Calculated properties

compound	symmetry	method	net magnetization [Bohr magnetons per atom]
V2Mn2C3	C2/m	mBEEF	0.80